Computed values

a vacuum-separated HfO2 (001) slab containing 6 cation layers and constructed from the monoclinic structure (space group P21/c) (1 O replaced by NH on each surface per 26 Å² cell) was studied in r2SCAN+rVV10 (remark: not checked against measurements), where its specific surface energy (mean of both faces, relative to the crystal and free NH3 and H2O at 0 K) equals 2.67 J m⁻², its relative energy ΔE with the bulk m-phase (P21/c) and isolated NH3 and H2O at 0 K as reference states equals 731.0 meV per cation and its reaction energy relative to the bare film per O replaced by NH, with NH3 consumed and H2O released (negative if favorable) equals 1.040 eV.
Within r2SCAN ΔSCF, an In atom (with a share of the trapped electrons; neighbours O at 2.07, 2.11, 2.16 and 2.29 Å; nearest metal Zn at 2.69 Å; 2.02 Å from the defect) at an O vacancy (charge 0; the missing O was bonded to 2 In and 2 Zn; nearest metals Zn at 1.7 Å, In at 1.8 Å, In at 2.0 Å, Zn at 2.4 Å and Zn at 3.1 Å) in non-crystalline In–Ga–Zn oxide with [In]:[Ga]:[Zn] = 5:1:6 (remark: not checked against measurements; a learned potential made the glass) is found to have an In 3d core-level shift (CLS) from the mean In binding energy in the pristine film of 0.11 eV.
Within r2SCAN+rVV10, C2H6 adsorbed on a free monolayer of MoS2, with one top S in 16 missing (coverage 0.72 per nm², intact) is found to have a net Bader charge of the adsorbate of -0.02 e and a vacuum level shift ΔE_vac due to adsorption of -0.03 eV.
Within r2SCAN + harmonic transition-state theory, a near-interface Si dangling bond with three O neighbours in SiO2 on the polar 4H-SiC surfaces (4.6 Å into the amorphous SiO2 from interface 1, the Si face, (0001), of 4H-SiC against SiO2, total charge 0, reaction: Si-Cl + H2O → Si-OH + HCl) (remark: one path at one site in one model; an end point may not be fully relaxed; a higher saddle may be missing; the path dips below its end; the products have a lower arrangement; only H's modes are counted, with one too many at the saddle; no tunnelling; not checked against measurements) is found to have a reverse H/D kinetic isotope effect at 125 °C of 0.5 and a reverse H/D kinetic isotope effect at 400 °C of 0.7.
Within scalar-relativistic r2SCAN, an isolated neutral K–Se atom pair (lowest unrestricted SCF solution located) is found to have an expectation value of the S² operator with the atoms 0.5 Å apart of 3.76, an expectation value of the S² operator with the atoms 0.6 Å apart of 3.76, an expectation value of the S² operator with the atoms 0.7 Å apart of 3.76, an expectation value of the S² operator with the atoms 0.8 Å apart of 0.75, an expectation value of the S² operator with the atoms 0.9 Å apart of 0.75 and an expectation value of the S² operator with the atoms 1 Å apart of 0.75.
gaseous B2(OH)4 (name: tetrahydroxydiboron) was studied in ωB97M-V//ωB97X-D3(BJ) (remark: the ion is at best metastable), where its adiabatic ionisation potential (AIP) equals 9.52 eV.
Within DFT (PBEsol), Co at the Σ9 (111)/(-1-15)[1-10] asymmetric tilt grain boundary in fcc Cu (with 1.0 solute atoms per square nanometre) (remark: the same calculation in r2SCAN missed its lab check; a lower structure may exist; the solute's site lies off the boundary plane) is found to have a solute segregation energy from its most stable site in bulk Cu to the most favourable segregation site (negative for exothermic segregation) of 0.06 eV.
Within RPBE, the Σ9 (221)[1-10] symmetric tilt grain boundary in bcc W (remark: the same calculation in r2SCAN missed its lab check) is found to have a GB energy of 2.574 J m⁻².